Simulation summary

rock-salt CaS in Fm-3m / GW (G0W0@PBE) / computed direct band gap 5.062 eV [measured: smallest direct gap = 5.34 eV (NaCl structure, 2 K, at X)]